DFT results

La6Ag5Al [No. 65]; r2SCAN meta-GGA; cell volume per atom: 28 Å3/atom